First-principles data

the aqueous cleavage of the Si-O bond of Si(OSiH3)2(OH)-OH (a cluster model of SiO2) by F⁻, 3 further explicit waters, etchant at 1 mol/L, associative path by DLPNO-CCSD(T)/CBS//B3LYP-D4 plus ωB97M-V/SMD solvation (remark: this method missed its lab check) → Gibbs energy of the reactant complex relative to the separated reactants (25 °C) 24.0 kJ/mol, Gibbs energy of the first transition state relative to the separated reactants (Si-F forms, 25 °C) 42.6 kJ/mol, Gibbs energy of the intermediate relative to the separated reactants (adduct, 25 °C) 28.3 kJ/mol, Gibbs energy of the second transition state relative to the separated reactants (Si-O breaks and 2 H transfers, 25 °C) 95.1 kJ/mol, Gibbs energy of the product complex relative to the separated reactants (25 °C) 23.9 kJ/mol
Al/Sc-terminated Al3Sc(111) with adsorbed CNH by optB88-vdW//rev-vdW-DF2 (remark: the same calculation in rev-vdW-DF2 missed its lab check) → formation energy (against CH4(g), NH3(g) and H2(g)) 1.77 eV
carbon substituted for silicon at the (101) twin boundary in MnP-structured NiSi, solute coverage 0.99 atoms/nm² by r²SCAN + Landauer transport (remark: this method missed its lab check on pure metals' clean boundaries; a lower structure may exist; may not be converged) → specific resistance added to the clean boundary's 0.51 fΩ m², specific resistance 2.18 fΩ m², mean electron reflection probability 57.7 %, Landauer conductance per area 0.2642 ×10¹⁵ S/m²
gaseous YI, name: yttrium monoiodide by ωB97M-V without VV10//ωB97X-D3(BJ) → dipole moment 2.87 D
β-Si3N4, N monovacancy next to Ti on the Si site, charge -2, spin 1/2, on the N site with 3 Si at a mean 1.74 Å, about Cs symmetry, nucleus: N with 2 Si at 1.67 Å and 1 Ti at 2.01 Å, 2.01 Å from the atom with the most spin, mean of 2 alike by PBEsol on HSE06 geometries → isotropic ¹⁴N hyperfine coupling a -2.44 MHz, axial ¹⁴N hyperfine coupling b (A∥ = a + 2b) -0.36 MHz, quadrupole coupling eQVzz/h of ¹⁴N 1.18 MHz, net spin on the atom (in its Voronoi cell) 0.008 electrons
gas-phase dissociative ionization e⁻ + IrCp(C2H4)2 → IrCp(C2H4) + C2H4⁺ + 2 e⁻ by PBE0-D3(BJ)//ωB97X-D3(BJ) (remark: not checked against measurements) → thermochemical threshold energy at 0 K 12.43 eV
amorphous indium gallium zinc oxide with an atomic ratio of In:Ga:Zn = 1:1:4, O atom (bonded to 1 Ga and 2 Zn; to 1 In, 1 Ga and 2 Zn without the defect; 2.81 Å from the defect) at interstitial H (charge -1; as a hydroxyl; nearest metals In at 2.4 Å, Zn at 2.5 Å, In at 2.6 Å, Zn at 2.6 Å and Ga at 3.5 Å) by r²SCAN (remark: not checked against measurements; a learned potential made the glass; it may ionize in a larger cell; metals trap two of the electrons, and in HSE06 such forms are almost never as stable as charge +1; without the cell's charged background, about 0.2 eV higher per unit of positive charge; with the core hole its sign may differ) → initial-state O 1s binding-energy shift (relative to its element's mean in the defect-free film) -0.69 eV, initial-state O 1s binding-energy shift (relative to the same atom without the defect) -0.62 eV
La-Ta co-doped m-HfO2 (P21/c), 6.25 cat% La and 6.25 cat% Ta, epitaxial constraint: polar phase (001), biaxial strain -2%, orientation of lowest energy for this phase, 1 SQS, Hf28La2Ta2O64 by r²SCAN+rVV10 → volume per cation site 34.00 Å³, mean in-plane stress (positive if tensile) -9.6 GPa
amorphous HfO2 with 6.7×10¹⁴ OH/cm², reaction imidazole → N2C3H3* + H* (by N-H scission), surface cell area 1.19 nm² by rev-vdW-DF2//r²SCAN+rVV10 (remark: r2SCAN+rVV10 missed its lab check on barriers; one patch of a glass that a learned potential made) → activation barrier (from the adsorbed state) 0.70 eV, transition-state energy (relative to the separated reactants) -0.64 eV
CrO2⁻ formation by electron attachment to gas-phase CrO2Br with loss of a neutral bromine atom by ωB97M-V//ωB97X-D3(BJ) (remark: not checked against measurements; unsure, as CCSD(T) disagrees) → thermochemical threshold energy at 0 K 0.27 eV
bare Cu(111), N atom (bonded to H, C and N) of intact adsorbed 1,2,4-triazole, coverage 1.14 per nm² by r²SCAN on r²SCAN+rVV10 geometries → Bader charge of N (ground state) -0.89 e, Bader charge of N (with the core hole, counting its charge) -0.98 e, adsorbate's gain of Bader electrons with the core hole (which overstates the charge transfer) 0.69
dissociation of adsorbed NH2 into adsorbed NH and an adsorbed H atom on Al-terminated γ-TiAl(110) by optB88-vdW//rev-vdW-DF2 (remark: not checked against measurements) → reaction energy (each species adsorbed separately) -0.65 eV